DFT results

optPBE-vdW run on ordered NbSi0.75Ge0.25Se in I-42m, tetragonal (remark: doubtful: the reference from which the result counts may be unsound) finished: formation energy referenced to the P4/nmm phases of NbSiSe and NbGeSe = -0.183 meV atom⁻¹